Calculated properties

| Formula | Symmetry | Case | Theory | Result |
|---|---|---|---|---|
| Na4LiAu3O4 | Fmm2 | - | r²SCAN | high-frequency dielectric constant ε∞ (r2SCAN) 3.99 |
| CaHBO3 | P2_1 | - | HSE | calculated direct band gap 6.50 eV |
| La3SbTe3 | Cc | - | r2SCAN+rVV10 | calculated energy gap 0.93 eV |
| Sc6Tl2B | P-3m1 | - | r²SCAN | max. atomic moment 0.07 Bohr magnetons; saturation magnetisation μ_0M_s 0.05 T; magnitude of the spin polarization at the Fermi level 74 %; E(lowest non-FM order) − E(FM) 10 meV per magnetic atom |
| MgMn2(BO3)2 | P2_12_12 | transition: Néel | r2SCAN+U fit to orders | mean-field Néel temperature T_N from energy mapping 55 K; paramagnetic Curie temperature θp by total-energy mapping of magnetic orders -68 K; spin-wave bandwidth (total-energy mapping method) 7 meV; magnon velocity from energy mapping 1.1 km s⁻¹ |
| Sc2FeIr5B2 | P4/mbm | - | GGA-PBE | max. atomic moment 3.12 Bohr magnetons; saturation magnetisation μ_0M_s 0.37 T; magnitude of the spin polarization at the Fermi level 19 %; E(lowest non-FM order) − E(FM) 4 meV per magnetic atom |
| K3UO2F5 | I4_1/a | - | r²SCAN | calculated direct band gap 3.10 eV |
| lithium iron silicate | Pmn2_1 | - | GGA-PBE | calculated density 3.18 g/cm^3; energy relative to the most stable decomposition products 61 meV per atom; cohesive energy per atom 5.26 eV/atom |